Calculated properties

cubic TiC, P(Ti) | GGA-PBEsol (remark: not checked against measurements) | isotropic elastic dipole (positive for lattice expansion): -4.7 eV
Si(111), with one H on each top Si atom, etch step (*Si)GeI3 + H2O(g) → *SiH + GeI3(OH)(g) (H2O breaking the last Ge-Si back bond), 1.15 nm² cell | r2SCAN+rVV10 (remark: a structure isn't fully relaxed) | difference in outward supercell dipole between the transition state and the starting surface (TS minus surface): 0.31 e Å | q_Hirshfeld(reacting Si, TS): -0.05 e | q_Hirshfeld(reacting Ge, TS): 0.28 e | q_Hirshfeld(reacting O, TS): -0.17 e | q_Hirshfeld(reacting H, TS): 0.08 e
amorphous ternary oxide containing gallium and zinc in a mole ratio of 1 to 1, O atom (bonded to 2 Ga and 1 Zn; to 2 Ga and 2 Zn without the defect; 3.40 Å from the defect) at interstitial H (charge -1; as H on metal; nearest metals Zn at 1.6 Å, Zn at 2.2 Å, Zn at 2.4 Å, Zn at 2.8 Å and Ga at 2.8 Å) | r²SCAN (remark: not checked against measurements; a learned potential made the glass; usually not the lowest form at this charge; includes a lasting rearrangement of the glass; without the cell's charged background, about 0.2 eV higher per unit of positive charge; with the core hole its sign may differ) | initial-state chemical shift of the O 1s binding energy from its mean in the defect-free film: -0.02 eV | O 1s binding energy shift in the initial-state approximation, relative to the same atom without the defect: -0.12 eV
H-terminated Ge(110) (one H per surface Ge atom), etch step (*Ge)(*GeH)Ge(OH)2 + H2O(g) → (*GeH)Ge(OH)3 + *GeH (H2O breaking the Ge-Ge back bond; once the site has reacted with 1 H2O), simulation box with 1.36 nm² in-plane area | HSE06-D3(BJ)//r2SCAN+rVV10 (remark: not checked against measurements) | initial-state adsorption energy Ead (negative for binding): -0.45 eV | ΔE (separated reactants → product): -0.26 eV
OH-terminated α-cristobalite SiO2(101) with 4.9 single Si-OH groups per nm², band of the O-C stretch of CH3 bonded to O (the higher in wavenumber of 2 such; 2 modes per cell) at the reacting site after the step Hf-O-H* + Ti(OMe)4 → Hf-O-Ti(OMe)3* + MeOH (earlier: HfCl4 binds at O-H and loses Cl as HCl, then H2O replaces the grafted group's Cl with OH, releasing HCl (three times)), computational cell 1.6 nm² in area | r2SCAN+rVV10 (remark: such values missed their lab check in r2SCAN+rVV10; the product may have lower forms) | harmonic wavenumber of the lowest mode in the band: 1146 1/cm | ω_harm (highest mode of the band): 1180 1/cm | harmonic IR band position for out-of-plane polarization: 1147 1/cm | harmonic IR band position for light polarized parallel to the surface: 1166 1/cm
4H-SiC (space group P63mc), Mg on Si's site next to vanadium (V, which isn't a vacancy) on Si's site, 4H polytype, charge 0, spin 1/2, on the hexagonal site of Si and the quasi-cubic site of Si, about C1 symmetry, nucleus: Si with 4 C at 1.85 to 1.89 Å, 1.85 Å from the atom with the most spin, the lower in isotropic coupling's size of 2 such | HSE (remark: the isotropic part lacks core polarization) | isotropic part of the ²⁹Si hyperfine tensor: 24.8 MHz | anisotropic HF interaction constant b for ²⁹Si (defined by A∥ = a + 2b): 0.40 MHz
amorphous InGaZnO_x (In/Ga/Zn molar ratio 1/4/1), Zn atom (bonded to 4 O; 3.10 Å from the defect) at an O vacancy holding one H (charge +1; as H on metal; the missing O was bonded to 1 In, 1 Ga and 1 Zn; nearest metals Ga at 2.1 Å, Zn at 2.1 Å, In at 2.7 Å, Ga at 2.7 Å and Zn at 3.1 Å) | r²SCAN (remark: such values missed their lab check; a learned potential made the glass) | C_Q (e²qQ/h) of ⁶⁷Zn: -11.0 MHz | asymmetry parameter of the nuclear quadrupole interaction: 0.81
BH3(ads) on Mo(110) precovered with cyclopentadienyl (Cp) groups at 2.3 per nm², slab area 1.75 × 10⁻¹⁴ cm² per cell | rev-vdW-DF2 | net Bader charge of the adsorbate: -0.78 e | change in surface work function after adsorption: 0.16 eV | top harmonic vibrational frequency of the adsorbed species: 2084 1/cm